Simulation summary

| Compound | Case | Theory | Remark | Result |
|---|---|---|---|---|
| the 180° domain wall on (010) in polar orthorhombic (Pca21) HfO2 | with the tetragonal pattern kept and the polar layers in register | LDA on r2SCAN+rVV10 geometries | not checked against measurements | wall energy 442.8 mJ/m²; barrier for the whole wall to move one step (with oxygen crossing the cation plane) 558.8 mJ/m² |
| the 180° domain wall on (100) in polar orthorhombic (Pca21) Hf0.5Zr0.5O2 | with the tetragonal pattern kept and the polar layers in register, cations ordered in planes that alternate along c, at -3% biaxial strain across the polar axis | r2SCAN+rVV10 | not checked against measurements; the cell's two walls differ | wall energy 314.1 mJ/m²; barrier for the whole wall to move one step (with oxygen staying in its cation tetrahedron) 63.1 mJ/m²; field that removes the barrier for the whole wall to move at 0 K (with oxygen staying in its cation tetrahedron) 5.0 MV/cm |
| the 180° domain wall on (010) in polar orthorhombic (Pca21) ZrO2 | with the tetragonal pattern reversed and the polar layers shifted by half a cell, strained across the polar axis by -3% along a and 0% along b | DFT-r2SCAN | not checked against measurements; the cell's two walls differ; a lower form on the path isn't counted | wall energy 192.5 mJ/m²; barrier for the whole wall to move one step (with oxygen staying in its cation tetrahedron) 146.6 mJ/m² |
| the 180° domain wall on (31-40) in wurtzite GaN | an IDB* with a kink every 3½ cells, whose step moves those kinks, at +4% biaxial strain across the polar axis | LDA on r2SCAN+rVV10 geometries | not checked against measurements | wall energy 299.8 mJ/m²; barrier for the whole wall to move one step 116.4 mJ/m² |
| the 180° domain wall on (31-40) in wurtzite BN | an IDB* with a kink every 3½ cells, whose step moves those kinks | DFT-r2SCAN | not checked against measurements | wall energy 895.3 mJ/m²; barrier for the whole wall to move one step 462.3 mJ/m²; change in polarization across the wall 425.5 μC/cm² |
| 180° domain wall on the (112̄0) plane in wurtzite SiC | inversion domain boundary of armchair type, -2% equibiaxial strain ⊥ c | DFT-PBEsol | not checked against measurements | wall energy 604.2 mJ/m²; barrier for the whole wall to move one step 606.8 mJ/m²; change in polarization across the wall 400.1 μC/cm² |